We ran r2SCAN + a Boltzmann size-effect model on CoSn-type NiIn ((11-20) top surface, current in that plane and perpendicular to [0001], single crystal with fully diffuse surfaces) (remark: not checked against measurements; its bulk resistivity comes from a calculation that missed its lab check) and found that its 295 K resistivity of a 5 nm-thick film is 45.4 uOhm cm, its 295 K resistivity of a 10 nm-thick film is 34.7 uOhm cm and its 295 K resistivity of a 20 nm-thick film is 28.7 uOhm cm. We ran r2SCAN + a Boltzmann size-effect model on ScNi2Si2 [I4/mmm] ((100) top surface, current along [010], single crystal with fully diffuse surfaces) (remark: not checked against measurements; its bulk resistivity comes from a calculation that missed its lab check) and found that its 295 K resistivity of a 5 nm-thick film is 33.5 uOhm cm, its 295 K resistivity of a 10 nm-thick film is 26.9 uOhm cm and its 295 K resistivity of a 20 nm-thick film is 23.6 uOhm cm.